formula	space group	system	theory	remark	result
InAl₂BP₄	P3m1	point defect v_Al⁰ (site 2 of 2), 32-site supercell	r2SCAN	doubtful: the moment doesn't fit the electron count, so bands are partly filled on this k-mesh	net spin magnetisation per cell 0.856 μB; maximum spin magnetic moment on a single atom 0.072 μB
Zn₂CdHg₃Te₆	Cm	(010) slab, film thickness 20.1 Å	PBEsol	-	E_vac − E_CBM 4.35 eV